Calculated properties

BiAlK (space group I41/amd, #141)
functional: r2SCAN meta-GGA
energy of formation: -0.28 eV/atom